{"formula": "Rb3DyHo2O6", "sg": "No. 12", "xc": "r2SCAN shifted to the HSE06 gap", "static refractive index n(0)": 1.83, "ion-clamped dielectric constant": 3.34, "n at 589 nm": 1.86, "long-wavelength birefringence": 0.061, "birefringence at a wavelength of 589 nm": 0.065, "Abbe number": 42}
{"formula": "Sm3DyO6", "sg": "R-3", "xc": "r2SCAN shifted to the HSE06 gap", "static refractive index n(0)": 1.92, "ion-clamped dielectric constant": 3.70, "n at 589 nm": 1.95, "long-wavelength birefringence": 0.002, "birefringence at a wavelength of 589 nm": 0.003, "Abbe number": 42}